DFT results

RuNiGe<sub>2</sub> (001) surface (P2<sub>1</sub>/m), 12.6 Å slab
functional: DFT (r2SCAN)
remark: doubtful: it includes the strain energy of another functional's geometry
surface energy per unit area: 1.7 J m-2

Ga<sub>2</sub>Al<sub>2</sub>N<sub>3</sub>As (Cm)
functional: SevenNet-0 (machine-learned potential)
volume: 14 A^3/atom

B2 rhodium aluminide (Pm-3m), Fe replacing Rh, 1/16 substitution
functional: DFT (PBE)
energy of substitution: 1.3 eV

Ga<sub>4</sub>AlP<sub>5</sub> (11-20) surface (R3m), 3.8 Å slab
functional: revPBE
ionisation energy: 5.4 eV

W<sub>2</sub>MoSi<sub>6</sub> (Immm)
functional: SevenNet-0 (machine-learned potential)
bulk modulus B<sub>0</sub>: 216 GPa

AgAlSSe (010) surface (Cc), 12.2 Å slab
functional: DFT (r2SCAN)
ionisation energy: 6.0 eV

pyrite-type osmium disulfide, Ta replacing Os, 12.5% Ta doping
functional: hybrid DFT (HSE06)
remark: doubtful: the moment doesn't fit the electron count, so bands are partly filled on this k-mesh
calculated gap between the highest occupied and lowest unoccupied levels: 0.000 eV
net magnetic moment of the simulation cell (spin only): 1.25 μB
highest spin magnetic moment among all atomic sites: 0.720 μB

CsRbCl<sub>2</sub> (P4/mmm), S replacing Cl, 1/16 substitution
functional: PW91
net magnetic moment of the simulation cell (spin only): 1 μB
highest spin magnetic moment among all atomic sites: 0.815 μB

Fe<sub>3</sub>Co<sub>2</sub> (010) surface (Fmmm), 5.9 Å slab
functional: DFT (PBEsol)
surface energy per unit area: 2.7 J m-2

AlBN2 (P3m1), (11-20) surface, 5.7 Å film
functional: DFT (PBE)
remark: doubtful: it includes the strain energy of another functional's geometry
surface energy per unit area: 0.7 J m-2

wurtzite cadmium sulphide (11-20) surface (P6<sub>3</sub>mc), 8.3 Å slab
functional: PBEsol+D3(BJ)
calculated E<sub>g</sub>^dir: 2.084 eV
experiment: bulk CdS (wurtzite, P63mc): band gap 2.5 eV (bulk)

TaMoSe2Te2 (P-6m2)
functional: DFT (PBE)
remark: doubtful
DOS near E<sub>F</sub> (about ±0.4 eV): 0.515 states/eV per atom

GeSb2Te4 (R-3m), Ga substituting for Ge, 1 in 4
functional: DFT (PBEsol)
unit cell dimension a: 4.246 Å
c-axis lattice parameter: 38.70 Å
average bond length at the dopant site (6 nearest neighbors): 2.904 Å
relative change in volume per atom: -0.337 %

orthorhombic magnesium silicon nitride, neutral Si-site vacancy, 32 atoms/cell
functional: DFT (r2SCAN)
net magnetic moment of the simulation cell (spin only): 4 μB
highest spin magnetic moment among all atomic sites: 0.558 μB

MgTiNi<sub>2</sub>Bi<sub>2</sub> (11-20) surface (R3m), 6.4 Å slab
functional: DFT (PBEsol)
⟨d<sub>NN</sub>⟩: 2.516 Å
height difference between the highest and lowest nuclei in the film: 4.930 Å
shortest nearest-neighbor distance: 2.343 Å

VSnH (P-6m2)
functional: revPBE
DOS near E<sub>F</sub> (about ±0.2 eV): 0.778 states/eV per atom
average v<sub>F</sub>: 2.628 10⁵ m/s